Relaxed structures from a DFT study of P at the coincidence interface of Mo(110) with N-terminated WC-type TaN(0001)

They can include metastable forms and reference structures, such as a clean host or a free molecule. Learned potentials proposed many of the starting structures, and made any amorphous part.

A periodic cell (Mo88N56PTa42), relaxed in r2SCAN with the first 43 atoms held:
187
Lattice="0 7.7175 0 -13.6428 0 0 0.6107 1.8029 22.695" pbc="T T T"
Ta -2.503 2.002 19.205
Ta -5.38 2.527 19.199
Ta -0.578 4.255 19.222
Ta -3.467 4.739 19.202
Ta -6.343 5.292 19.223
Ta -1.54 6.986 19.209
Ta -4.421 7.488 19.194
Ta -7.311 8.058 19.226
Ta 0.396 9.234 19.241
Ta -8.296 3.112 19.259
Ta -11.268 3.704 19.316
Ta -9.288 5.874 19.284
Ta -12.262 6.477 19.276
Ta -10.272 8.638 19.3
N -6.949 1.996 20.497
N -7.91 4.771 20.52
N -5.987 6.945 20.514
N -8.869 7.511 20.513
N -9.873 2.564 20.58
N -13.005 3.226 20.629
N -2.207 3.646 20.614
N -5.044 4.138 20.58
N -0.305 5.943 20.621
N -3.147 6.373 20.606
N -12.034 8.201 20.637
N -1.248 8.647 20.626
N -4.09 9.1 20.596
N -10.993 5.407 20.696
Mo -2.553 1.939 22.058
Mo -5.4 2.187 22.071
Mo -0.736 4.326 22.074
Mo -3.5 4.634 22.053
Mo -12.505 6.724 22.143
Mo -1.613 6.983 22.061
Mo -4.436 7.294 22.051
Mo 0.211 9.377 22.099
Mo -10.798 1.793 22.237
Mo -8.129 2.03 22.219
Mo -9.119 4.539 22.16
Mo -6.352 4.677 22.176
Mo -9.86 7.12 22.222
Mo -7.203 7.239 22.205
Mo -11.783 4.179 22.285
Mo -2.379 1.4 1.635
Mo -7.852 1.476 1.63
Mo -5.097 1.477 1.615
Mo -3.277 4.007 1.617
Mo -6.012 4.053 1.609
Mo -1.463 6.508 1.644
Mo -6.921 6.623 1.631
Mo -4.187 6.605 1.614
Mo -11.497 3.924 1.748
Mo -0.564 3.906 1.69
Mo -8.783 4.019 1.659
Mo -12.421 6.468 1.738
Mo -9.679 6.571 1.737
Mo -13.325 1.313 1.762
Mo -10.593 1.389 1.765
Mo -9.655 2.679 3.94
Mo -6.933 2.731 3.886
Mo -4.213 2.743 3.865
Mo -1.502 2.725 3.919
Mo -13.329 5.27 3.948
Mo -7.826 5.279 3.908
Mo -5.108 5.315 3.878
Mo -2.405 5.304 3.898
Mo -8.742 7.838 3.935
Mo -6.022 7.885 3.873
Mo -3.314 7.878 3.883
Mo -0.605 7.859 3.946
Mo -12.416 2.691 3.973
Mo -10.57 5.252 3.95
Mo -11.493 7.822 3.97
Mo -7.837 1.369 6.128
Mo -5.122 1.425 6.112
Mo -2.407 1.457 6.126
Mo -8.758 3.956 6.141
Mo -6.034 3.951 6.088
Mo -3.312 4.011 6.137
Mo -9.667 6.524 6.144
Mo -6.924 6.526 6.108
Mo -4.217 6.581 6.122
Mo -13.322 1.428 6.169
Mo -10.592 1.391 6.161
Mo -11.499 3.973 6.167
Mo -0.596 4.027 6.17
Mo -12.416 6.562 6.171
Mo -1.506 6.592 6.152
P -4.168 2.764 8.213
Mo -9.658 2.591 8.34
Mo -7.846 5.148 8.329
Mo -5.106 5.173 8.337
Mo -8.768 7.724 8.336
Mo -3.338 8.008 8.348
Mo -6.942 2.584 8.363
Mo -12.387 2.689 8.41
Mo -1.489 2.811 8.393
Mo -10.557 5.175 8.383
Mo -13.284 5.304 8.418
Mo -2.392 5.429 8.401
Mo -6.069 7.718 8.364
Mo -11.459 7.789 8.4
Mo -0.578 7.925 8.406
Mo -5.298 2.604 10.538
Mo -10.273 1.037 10.636
Mo -13.167 1.432 10.63
Mo -2.458 1.78 10.585
Mo -8.323 3.24 10.628
Mo -11.243 3.749 10.638
Mo -0.494 4.116 10.623
Mo -3.388 4.645 10.65
Mo -6.375 5.402 10.637
Mo -9.308 6.016 10.637
Mo -12.207 6.454 10.638
Mo -1.437 6.816 10.616
Mo -4.383 7.341 10.633
Mo -7.354 8.175 10.645
N -4.114 1.412 11.996
N -7.032 2.085 12.02
N -2.132 3.596 12.04
N -5.101 4.215 12.023
N -3.108 6.334 12.023
N -6.089 7.014 12.05
N -1.175 8.581 12.02
N -9.951 2.642 12.062
N -12.854 3.113 12.062
N -8.026 4.847 12.058
N -10.917 5.38 12.066
N -0.18 5.839 12.06
N -8.991 7.612 12.061
N -11.885 8.109 12.064
Ta -2.484 1.975 13.434
Ta -5.408 2.561 13.423
Ta -3.458 4.73 13.447
Ta -1.503 6.943 13.449
Ta -4.437 7.506 13.437
Ta -13.198 1.461 13.464
Ta -8.331 3.155 13.462
Ta -11.249 3.695 13.478
Ta -0.529 4.199 13.459
Ta -6.392 5.336 13.454
Ta -9.308 5.914 13.475
Ta -12.224 6.439 13.475
Ta -7.361 8.112 13.459
Ta -10.28 8.669 13.478
N -4.109 1.449 14.873
N -7.032 2.028 14.898
N -9.957 2.59 14.929
N -12.87 3.12 14.917
N -2.154 3.648 14.886
N -5.084 4.208 14.883
N -8.01 4.789 14.915
N -10.929 5.341 14.932
N -0.202 5.868 14.906
N -3.129 6.404 14.88
N -6.059 6.978 14.893
N -8.984 7.551 14.923
N -11.899 8.091 14.924
N -1.179 8.617 14.89
Ta -2.483 2.002 16.321
Ta -5.407 2.554 16.319
Ta -0.533 4.221 16.344
Ta -3.457 4.755 16.321
Ta -6.383 5.315 16.337
Ta -1.508 6.97 16.331
Ta -4.432 7.512 16.317
Ta -7.358 8.079 16.346
Ta 0.441 1.472 16.356
Ta -8.333 3.124 16.362
Ta -11.255 3.683 16.388
Ta -9.308 5.884 16.377
Ta -12.228 6.437 16.374
Ta -10.282 8.644 16.383
N -4.1 1.441 17.745
N -3.131 6.405 17.75
N -7.022 2.007 17.764
N -9.959 2.576 17.825
N -12.884 3.144 17.805
N -2.163 3.659 17.76
N -5.073 4.197 17.753
N -8.002 4.77 17.787
N -10.939 5.338 17.837
N -0.217 5.891 17.786
N -6.044 6.957 17.754
N -8.982 7.528 17.801
N -11.913 8.103 17.817
N -1.19 8.634 17.77

A periodic cell (Mo89N56PTa42), relaxed in r2SCAN with the first 43 atoms held:
188
Lattice="0 7.7175 0 -13.6428 0 0 0.6107 1.8029 22.695" pbc="T T T"
Ta -2.503 2.002 19.205
Ta -5.38 2.527 19.199
Ta -0.578 4.255 19.222
Ta -3.467 4.739 19.202
Ta -6.343 5.292 19.223
Ta -1.54 6.986 19.209
Ta -4.421 7.488 19.194
Ta -7.311 8.058 19.226
Ta 0.396 9.234 19.241
Ta -8.296 3.112 19.259
Ta -11.268 3.704 19.316
Ta -9.288 5.874 19.284
Ta -12.262 6.477 19.276
Ta -10.272 8.638 19.3
N -6.949 1.996 20.497
N -7.91 4.771 20.52
N -5.987 6.945 20.514
N -8.869 7.511 20.513
N -9.873 2.564 20.58
N -13.005 3.226 20.629
N -2.207 3.646 20.614
N -5.044 4.138 20.58
N -0.305 5.943 20.621
N -3.147 6.373 20.606
N -12.034 8.201 20.637
N -1.248 8.647 20.626
N -4.09 9.1 20.596
N -10.993 5.407 20.696
Mo -2.553 1.939 22.058
Mo -5.4 2.187 22.071
Mo -0.736 4.326 22.074
Mo -3.5 4.634 22.053
Mo -12.505 6.724 22.143
Mo -1.613 6.983 22.061
Mo -4.436 7.294 22.051
Mo 0.211 9.377 22.099
Mo -10.798 1.793 22.237
Mo -8.129 2.03 22.219
Mo -9.119 4.539 22.16
Mo -6.352 4.677 22.176
Mo -9.86 7.12 22.222
Mo -7.203 7.239 22.205
Mo -11.783 4.179 22.285
Mo -2.378 1.389 1.628
Mo -7.86 1.471 1.616
Mo -5.092 1.47 1.606
Mo -8.793 4.012 1.646
Mo -6.01 4.047 1.597
Mo -3.275 3.995 1.612
Mo -1.464 6.495 1.638
Mo -6.921 6.622 1.618
Mo -4.181 6.594 1.602
Mo -11.51 3.914 1.74
Mo -0.566 3.893 1.682
Mo -12.43 6.456 1.732
Mo -9.69 6.563 1.726
Mo -13.333 1.299 1.756
Mo -10.603 1.376 1.753
Mo -5.117 5.295 3.843
Mo -6.029 7.874 3.841
Mo -9.68 2.663 3.912
Mo -6.941 2.715 3.857
Mo -4.214 2.72 3.851
Mo -1.51 2.692 3.914
Mo -13.341 5.244 3.94
Mo -10.593 5.235 3.932
Mo -7.849 5.264 3.868
Mo -2.408 5.269 3.887
Mo -8.766 7.827 3.905
Mo -0.607 7.826 3.937
Mo -3.312 7.851 3.874
Mo -12.433 2.665 3.961
Mo -11.513 7.804 3.957
Mo -6.956 6.508 6.04
Mo -7.866 1.347 6.081
Mo -10.613 1.351 6.145
Mo -5.125 1.408 6.069
Mo -2.419 1.43 6.148
Mo -8.8 3.892 6.073
Mo -6.046 3.949 6.06
Mo -3.319 3.997 6.103
Mo -9.701 6.488 6.108
Mo -4.218 6.564 6.073
Mo -13.339 1.391 6.169
Mo -11.526 3.934 6.156
Mo -0.608 3.986 6.161
Mo -12.432 6.521 6.165
Mo -1.513 6.573 6.152
Mo -7.935 5.052 8.224
Mo -5.131 5.252 8.241
Mo -6.038 7.819 8.233
Mo -9.685 2.517 8.339
Mo -6.985 2.573 8.311
Mo -8.812 7.671 8.285
Mo -12.395 2.638 8.414
Mo -4.243 2.739 8.354
Mo -1.486 2.73 8.405
Mo -10.583 5.12 8.385
Mo -13.313 5.252 8.421
Mo -2.408 5.327 8.403
Mo -11.49 7.732 8.4
Mo -3.335 7.886 8.423
Mo -0.582 7.856 8.425
P -6.912 6.302 9.875
Mo -5.111 1.6 10.472
Mo -6.084 4.136 10.483
Mo -3.357 4.168 10.515
Mo -2.401 1.641 10.598
Mo -8.599 3.321 10.608
Mo -0.509 4.093 10.649
Mo -9.37 6.06 10.623
Mo -4.496 6.64 10.551
Mo -1.501 6.731 10.634
Mo -7.625 8.431 10.583
Mo -10.373 1.017 10.655
Mo -13.198 1.391 10.654
Mo -11.305 3.722 10.656
Mo -12.236 6.415 10.651
N -7.085 2.1 12.074
N -10.021 2.623 12.101
N -12.863 3.101 12.083
N -2.083 3.62 12.119
N -8.073 4.811 12.091
N -10.935 5.369 12.071
N -0.176 5.826 12.074
N -3.058 6.439 12.139
N -9.048 7.629 12.083
N -11.909 8.088 12.083
N -1.128 8.572 12.102
N -4.005 1.501 12.187
N -4.977 4.258 12.179
N -6.004 7.079 12.173
Ta -5.384 2.599 13.421
Ta -6.37 5.372 13.398
Ta -4.403 7.553 13.437
Ta -7.353 8.126 13.44
Ta -13.188 1.455 13.495
Ta -2.432 2.001 13.477
Ta -8.349 3.165 13.468
Ta -11.263 3.696 13.504
Ta -0.508 4.202 13.487
Ta -3.406 4.772 13.451
Ta -9.31 5.914 13.473
Ta -12.22 6.432 13.494
Ta -1.477 6.951 13.479
Ta -10.297 8.668 13.503
N -4.094 1.471 14.903
N -7.034 2.04 14.898
N -9.959 2.593 14.944
N -12.862 3.121 14.944
N -2.135 3.664 14.917
N -5.074 4.231 14.89
N -8.008 4.802 14.908
N -10.924 5.343 14.944
N -0.187 5.87 14.933
N -3.113 6.422 14.908
N -6.053 6.993 14.895
N -8.983 7.556 14.927
N -11.894 8.088 14.947
N -1.159 8.621 14.927
Ta -2.477 2.012 16.337
Ta -5.405 2.567 16.316
Ta -3.453 4.766 16.325
Ta -6.378 5.326 16.32
Ta -1.502 6.975 16.347
Ta -4.428 7.523 16.319
Ta -7.353 8.087 16.338
Ta -13.195 1.473 16.374
Ta -8.327 3.131 16.36
Ta -11.248 3.685 16.4
Ta -0.526 4.225 16.36
Ta -9.301 5.888 16.375
Ta -12.221 6.438 16.387
Ta -10.276 8.645 16.392
N -4.1 1.446 17.752
N -7.021 2.011 17.765
N -9.954 2.578 17.831
N -12.879 3.147 17.815
N -2.161 3.665 17.769
N -5.073 4.204 17.754
N -7.997 4.774 17.786
N -10.934 5.34 17.843
N -0.212 5.894 17.796
N -3.13 6.41 17.757
N -6.044 6.96 17.754
N -8.977 7.531 17.804
N -11.908 8.104 17.826
N -1.187 8.638 17.781

A periodic cell (Mo88N56PTa42), relaxed in r2SCAN with the first 43 atoms held:
187
Lattice="0 7.7175 0 -13.6428 0 0 0.6107 1.8029 22.695" pbc="T T T"
Ta -2.503 2.002 19.205
Ta -5.38 2.527 19.199
Ta -0.578 4.255 19.222
Ta -3.467 4.739 19.202
Ta -6.343 5.292 19.223
Ta -1.54 6.986 19.209
Ta -4.421 7.488 19.194
Ta -7.311 8.058 19.226
Ta 0.396 9.234 19.241
Ta -8.296 3.112 19.259
Ta -11.268 3.704 19.316
Ta -9.288 5.874 19.284
Ta -12.262 6.477 19.276
Ta -10.272 8.638 19.3
N -6.949 1.996 20.497
N -7.91 4.771 20.52
N -5.987 6.945 20.514
N -8.869 7.511 20.513
N -9.873 2.564 20.58
N -13.005 3.226 20.629
N -2.207 3.646 20.614
N -5.044 4.138 20.58
N -0.305 5.943 20.621
N -3.147 6.373 20.606
N -12.034 8.201 20.637
N -1.248 8.647 20.626
N -4.09 9.1 20.596
N -10.993 5.407 20.696
Mo -2.553 1.939 22.058
Mo -5.4 2.187 22.071
Mo -0.736 4.326 22.074
Mo -3.5 4.634 22.053
Mo -12.505 6.724 22.143
Mo -1.613 6.983 22.061
Mo -4.436 7.294 22.051
Mo 0.211 9.377 22.099
Mo -10.798 1.793 22.237
Mo -8.129 2.03 22.219
Mo -9.119 4.539 22.16
Mo -6.352 4.677 22.176
Mo -9.86 7.12 22.222
Mo -7.203 7.239 22.205
Mo -11.783 4.179 22.285
Mo -2.374 1.384 1.634
Mo -7.852 1.465 1.627
Mo -5.093 1.464 1.614
Mo -6.008 4.037 1.613
Mo -3.273 3.992 1.619
Mo -1.458 6.489 1.645
Mo -6.914 6.613 1.634
Mo -4.187 6.59 1.606
Mo -11.496 3.913 1.749
Mo -0.557 3.893 1.684
Mo -8.781 4.01 1.657
Mo -12.417 6.455 1.738
Mo -9.679 6.562 1.74
Mo -13.323 1.3 1.766
Mo -10.588 1.376 1.764
Mo -9.651 2.656 3.941
Mo -6.92 2.7 3.893
Mo -4.199 2.706 3.873
Mo -1.498 2.699 3.917
Mo -7.828 5.253 3.906
Mo -5.107 5.279 3.873
Mo -2.405 5.271 3.893
Mo -8.739 7.809 3.933
Mo -3.299 7.844 3.875
Mo -0.586 7.827 3.934
Mo -6.021 7.857 3.874
Mo -12.415 2.667 3.973
Mo -13.33 5.248 3.955
Mo -10.569 5.227 3.952
Mo -11.488 7.803 3.974
Mo -7.835 1.345 6.135
Mo -5.123 1.342 6.079
Mo -2.395 1.392 6.138
Mo -8.748 3.914 6.138
Mo -6.016 3.913 6.09
Mo -3.304 3.968 6.135
Mo -9.667 6.494 6.149
Mo -6.919 6.474 6.118
Mo -4.215 6.528 6.116
Mo -1.492 6.556 6.141
Mo -13.318 1.406 6.177
Mo -10.578 1.357 6.162
Mo -11.495 3.947 6.168
Mo -0.595 3.978 6.17
Mo -12.404 6.526 6.17
P -3.21 7.857 8.212
Mo -6.929 2.529 8.339
Mo -4.174 2.553 8.313
Mo -7.86 5.103 8.328
Mo -8.751 7.686 8.327
Mo -9.649 2.547 8.364
Mo -12.357 2.656 8.417
Mo -1.471 2.786 8.413
Mo -5.154 5.086 8.358
Mo -10.545 5.153 8.386
Mo -13.293 5.273 8.413
Mo -2.42 5.387 8.376
Mo -6.024 7.687 8.393
Mo -11.46 7.759 8.401
Mo -0.557 7.885 8.406
Mo -4.297 7.577 10.513
Mo -10.282 1.039 10.638
Mo -13.174 1.419 10.631
Mo -2.427 1.911 10.644
Mo -5.402 2.658 10.63
Mo -8.35 3.277 10.639
Mo -11.247 3.751 10.641
Mo -0.479 4.118 10.624
Mo -3.424 4.599 10.629
Mo -6.392 5.43 10.644
Mo -9.315 6.031 10.638
Mo -12.206 6.454 10.638
Mo -1.468 6.798 10.602
Mo -7.359 8.21 10.629
N -4.125 1.47 12.011
N -2.14 3.607 12.027
N -5.119 4.27 12.045
N -0.203 5.856 12.034
N -3.138 6.39 11.997
N -6.07 7.052 12.018
N -1.162 8.587 12.047
N -7.065 2.104 12.053
N -9.958 2.653 12.066
N -12.86 3.119 12.065
N -8.033 4.874 12.06
N -10.923 5.387 12.066
N -8.995 7.626 12.063
N -11.89 8.111 12.066
Ta -2.488 1.993 13.447
Ta -5.424 2.59 13.445
Ta -3.467 4.764 13.436
Ta -1.515 6.959 13.442
Ta -4.439 7.534 13.413
Ta -13.204 1.468 13.468
Ta -8.342 3.174 13.471
Ta -11.259 3.706 13.481
Ta -0.535 4.211 13.458
Ta -6.395 5.367 13.453
Ta -9.316 5.931 13.478
Ta -12.231 6.448 13.474
Ta -7.365 8.129 13.455
Ta -10.285 8.678 13.48
N -4.113 1.463 14.876
N -7.04 2.043 14.905
N -9.963 2.601 14.932
N -12.876 3.131 14.917
N -2.16 3.665 14.884
N -5.088 4.232 14.887
N -8.015 4.806 14.917
N -10.935 5.35 14.932
N -0.209 5.879 14.902
N -3.139 6.424 14.872
N -6.06 6.998 14.889
N -8.99 7.563 14.924
N -11.904 8.099 14.926
N -1.184 8.628 14.893
Ta -2.487 2.012 16.323
Ta -5.41 2.566 16.323
Ta -0.538 4.229 16.343
Ta -3.461 4.767 16.318
Ta -6.386 5.328 16.337
Ta -1.512 6.978 16.329
Ta -4.435 7.523 16.312
Ta -7.361 8.089 16.345
Ta 0.437 1.479 16.358
Ta -8.337 3.133 16.365
Ta -11.259 3.69 16.389
Ta -9.312 5.893 16.378
Ta -12.233 6.444 16.374
Ta -10.286 8.652 16.384
N -4.102 1.446 17.745
N -3.133 6.411 17.748
N -7.025 2.012 17.766
N -9.961 2.581 17.826
N -12.887 3.148 17.805
N -2.165 3.665 17.76
N -5.074 4.204 17.753
N -8.004 4.775 17.788
N -10.942 5.342 17.837
N -0.219 5.895 17.786
N -6.045 6.963 17.754
N -8.984 7.534 17.802
N -11.915 8.107 17.817
N -1.192 8.638 17.77

A periodic cell (Mo88N56PTa42), relaxed in r2SCAN with the first 43 atoms held:
187
Lattice="0 7.7175 0 -13.6428 0 0 0.6107 1.8029 22.695" pbc="T T T"
Ta -2.503 2.002 19.205
Ta -5.38 2.527 19.199
Ta -0.578 4.255 19.222
Ta -3.467 4.739 19.202
Ta -6.343 5.292 19.223
Ta -1.54 6.986 19.209
Ta -4.421 7.488 19.194
Ta -7.311 8.058 19.226
Ta 0.396 9.234 19.241
Ta -8.296 3.112 19.259
Ta -11.268 3.704 19.316
Ta -9.288 5.874 19.284
Ta -12.262 6.477 19.276
Ta -10.272 8.638 19.3
N -6.949 1.996 20.497
N -7.91 4.771 20.52
N -5.987 6.945 20.514
N -8.869 7.511 20.513
N -9.873 2.564 20.58
N -13.005 3.226 20.629
N -2.207 3.646 20.614
N -5.044 4.138 20.58
N -0.305 5.943 20.621
N -3.147 6.373 20.606
N -12.034 8.201 20.637
N -1.248 8.647 20.626
N -4.09 9.1 20.596
N -10.993 5.407 20.696
Mo -2.553 1.939 22.058
Mo -5.4 2.187 22.071
Mo -0.736 4.326 22.074
Mo -3.5 4.634 22.053
Mo -12.505 6.724 22.143
Mo -1.613 6.983 22.061
Mo -4.436 7.294 22.051
Mo 0.211 9.377 22.099
Mo -10.798 1.793 22.237
Mo -8.129 2.03 22.219
Mo -9.119 4.539 22.16
Mo -6.352 4.677 22.176
Mo -9.86 7.12 22.222
Mo -7.203 7.239 22.205
Mo -11.783 4.179 22.285
Mo -2.383 1.419 1.634
Mo -7.86 1.485 1.627
Mo -5.097 1.491 1.622
Mo -3.28 4.021 1.615
Mo -6.015 4.066 1.608
Mo -6.922 6.639 1.627
Mo -4.191 6.62 1.61
Mo -0.564 3.921 1.685
Mo -8.783 4.032 1.662
Mo -12.421 6.478 1.737
Mo -1.47 6.521 1.652
Mo -9.681 6.583 1.739
Mo -13.329 1.328 1.762
Mo -10.593 1.4 1.764
Mo -11.502 3.937 1.751
Mo -9.658 2.708 3.942
Mo -6.934 2.761 3.884
Mo -4.227 2.775 3.869
Mo -1.518 2.756 3.929
Mo -13.33 5.295 3.949
Mo -7.838 5.311 3.901
Mo -2.409 5.33 3.898
Mo -5.121 5.351 3.87
Mo -8.737 7.864 3.937
Mo -6.022 7.922 3.877
Mo -3.313 7.911 3.889
Mo -0.601 7.879 3.939
Mo -12.419 2.71 3.97
Mo -10.573 5.276 3.951
Mo -11.494 7.849 3.97
Mo -7.837 1.423 6.124
Mo -5.128 1.476 6.114
Mo -2.417 1.489 6.133
Mo -8.755 3.981 6.136
Mo -6.031 4.037 6.114
Mo -3.316 4.072 6.113
Mo -9.674 6.569 6.147
Mo -6.937 6.563 6.11
Mo -4.228 6.624 6.131
Mo -10.588 1.421 6.155
Mo -13.334 1.465 6.173
Mo -11.512 4.008 6.168
Mo -0.596 4.048 6.161
Mo -12.418 6.59 6.171
Mo -1.51 6.642 6.157
P -5.117 5.383 8.228
Mo -9.674 2.631 8.348
Mo -4.251 2.899 8.318
Mo -7.856 5.206 8.338
Mo -8.758 7.773 8.336
Mo -6.975 2.634 8.37
Mo -12.378 2.714 8.411
Mo -1.504 2.858 8.397
Mo -10.564 5.218 8.359
Mo -13.316 5.339 8.414
Mo -2.42 5.447 8.375
Mo -11.47 7.81 8.398
Mo -6.029 7.805 8.356
Mo -0.567 7.951 8.415
Mo -3.309 8.062 8.378
Mo -10.265 1.025 10.637
Mo -13.165 1.436 10.633
Mo -2.402 1.797 10.609
Mo -5.345 2.395 10.64
Mo -8.322 3.208 10.646
Mo -11.235 3.751 10.634
Mo -0.488 4.122 10.62
Mo -3.45 4.493 10.575
Mo -6.289 5.348 10.562
Mo -9.286 5.987 10.628
Mo -12.203 6.452 10.636
Mo -1.457 6.817 10.616
Mo -7.346 8.147 10.645
Mo -4.348 7.386 10.653
N -4.083 1.351 12.02
N -2.149 3.59 12.007
N -5.093 4.157 12.006
N -7.997 4.832 12.027
N -3.106 6.325 12.032
N -6.074 6.962 12.033
N -7.061 2.042 12.057
N -9.95 2.628 12.063
N -12.85 3.11 12.06
N -10.91 5.371 12.061
N -0.178 5.832 12.056
N -8.987 7.587 12.062
N -11.879 8.103 12.064
N -1.145 8.559 12.052
Ta -2.474 1.959 13.441
Ta -5.409 2.533 13.443
Ta -3.454 4.711 13.429
Ta -6.379 5.308 13.436
Ta -1.498 6.929 13.45
Ta -4.428 7.47 13.447
Ta -13.191 1.452 13.467
Ta -8.329 3.138 13.467
Ta -11.246 3.686 13.477
Ta -0.524 4.191 13.455
Ta -9.298 5.897 13.468
Ta -12.216 6.428 13.472
Ta -7.36 8.082 13.463
Ta -10.274 8.653 13.477
N -4.101 1.429 14.879
N -7.031 2.01 14.903
N -9.953 2.579 14.929
N -12.867 3.114 14.916
N -2.151 3.637 14.881
N -5.081 4.193 14.878
N -8.004 4.776 14.911
N -10.924 5.331 14.929
N -0.197 5.857 14.905
N -3.125 6.387 14.88
N -6.055 6.954 14.891
N -8.981 7.535 14.923
N -11.895 8.082 14.925
N -1.173 8.606 14.894
Ta -2.48 1.993 16.323
Ta -5.404 2.543 16.323
Ta -0.531 4.214 16.342
Ta -3.454 4.744 16.317
Ta -6.38 5.304 16.333
Ta -1.505 6.961 16.331
Ta -4.429 7.499 16.319
Ta -7.355 8.066 16.347
Ta -13.199 1.465 16.357
Ta -8.331 3.114 16.363
Ta -11.252 3.676 16.387
Ta -9.305 5.874 16.375
Ta -12.225 6.43 16.373
Ta -10.28 8.636 16.383
N -4.098 1.435 17.746
N -3.13 6.399 17.749
N -7.022 2 17.765
N -9.958 2.571 17.825
N -12.883 3.141 17.805
N -2.161 3.655 17.759
N -5.072 4.192 17.752
N -8 4.764 17.785
N -10.938 5.334 17.836
N -0.215 5.887 17.786
N -6.043 6.95 17.754
N -8.981 7.523 17.801
N -11.911 8.099 17.817
N -1.188 8.63 17.77
